formula  symmetry  system  functional  result
SiSn  P63mc  +2% (0001) biaxial strain  GFN1-xTB (tight binding)  strain energy per atom 7.229 meV atom⁻¹; average of the two in-plane principal stresses (tension taken as positive) 2.175 GPa
AlAs (aluminium arsenide)  -  +3% shear, axes [001] and [110]  GGA-PBEsol  strain energy per atom 3.302 meV atom⁻¹; stress in shear 1.544 GPa
NaKCs2OI2  Immm  -1.2% (001) biaxial strain  PET-OMat-S (machine-learned potential)  strain energy per atom 1.277 meV atom⁻¹; average of the two in-plane principal stresses (tension taken as positive) -0.444 GPa
Zn3HgSe2Te2  R3m  +1% uniaxial deformation along [1-100]  PBEsol+D3  strain energy per atom 0.311 meV atom⁻¹; stress along the uniaxial loading direction (positive for tension) 0.444 GPa
MgCaPH  R-3m  (11-20) biaxial strain, ε∥ = +2%, ε⊥ = 0  MACE-MPA-0 (machine-learned potential)  strain energy per atom 4.792 meV atom⁻¹; average of the two in-plane principal stresses (tension taken as positive) 1.968 GPa
Cu2SiO4  I-42d  -0.8% biaxial strain in the (001) plane  PET-OMat-S (machine-learned potential)  strain energy per atom 0.572 meV atom⁻¹; average of the two in-plane principal stresses (tension taken as positive) -0.983 GPa
RbCsHCl  R3m  +1.6% (0001) biaxial strain  GGA-PBEsol  strain energy per atom 1.000 meV atom⁻¹; average of the two in-plane principal stresses (tension taken as positive) 0.295 GPa
hexagonal cadmium(II) telluride  -  +3% (11-20) biaxial strain  Stillinger-Weber (force field)  strain energy per atom 10.28 meV atom⁻¹; average of the two in-plane principal stresses (tension taken as positive) 1.557 GPa